Q: What does Stillinger-Weber (force field) give for ordered Cd0.25Hg0.25Zn0.5S in P3m1?
A: The lowest zone-centre optic mode frequency (negative when imaginary) is 45.47 cm⁻¹.

Q: What does PBE give for Mo3Si (trimolybdenum silicide) in Fm-3m?
A: The lowest zone-centre optic mode frequency (negative when imaginary) is 159.3 cm⁻¹.

Task: estimate the PET-OMat-S (machine-learned potential) result for GaAlNP in P3m1 (+2.4% uniaxial strain along [11-20]).
Answer: lowest zone-centre optic mode frequency (negative when imaginary) 108.2 cm⁻¹

Task: estimate the EAM (force field) result for NiCu2Al in R3m (remark: doubtful: it relaxed to a cell whose proportions differ from the given one's by over 8%).
Answer: lowest zone-centre optic mode frequency (negative when imaginary) 61.07 cm⁻¹

Task: estimate the rev-vdW-DF2 result for a sheet of PbO (+0.5% uniaxial strain along a shortest lattice vector).
Answer: lowest zone-centre optic mode frequency (negative when imaginary) 48.09 cm⁻¹

Task: estimate the PBEsol result for rutile-type silica (+1.5% uniaxial strain along [110]).
Answer: lowest zone-centre optic mode frequency (negative when imaginary) 219.9 cm⁻¹ and average ε_∞ 3.475
In experiments on unstrained SiO2 (amorphous), the electronic permittivity is 2.25.

Task: estimate the PBEsol result for TiMoN2 in P63/mmc (at 12 GPa).
Answer: lowest zone-centre optic mode frequency (negative when imaginary) 141.1 cm⁻¹

Task: estimate the PBE+D3(BJ) result for WS2 (tungsten disulfide) in P63/mmc (-1.5% biaxial strain in the (0001) plane).
Answer: lowest zone-centre optic mode frequency (negative when imaginary) 30.32 cm⁻¹ and average ε_∞ 11.55
Experiment gives unstrained WS2 (3R, R3m) an electronic permittivity of 6.8 (along c, from reflectance at 0.83 um, at liquid-nitrogen temperature).